When Sc4N2S3 (C2/m, no. 12) is calculated with r2SCAN meta-GGA, the average net Bader charge per Sc atom is 1.88 e, the average net Bader charge per N atom is -1.71 e and the average net Bader charge per S atom is -1.37 e.
When LiCmP4O12 (C2/c) is calculated with r2SCAN meta-GGA, the average net Bader charge per Li atom is 0.91 e, the ⟨q_Bader⟩(Cm) is 2.34 e, the average net Bader charge per P atom is 3.88 e and the average net Bader charge per O atom is -1.57 e.